With WC, we obtain for SrBaCl₄ (P4/mmm, No. 123) (remark: doubtful: it includes the strain energy of another functional's geometry) an excess enthalpy over a mechanical mixture of Fm3̄m SrCl₂ and Fm3̄m BaCl₂ of 7.186 meV atom⁻¹.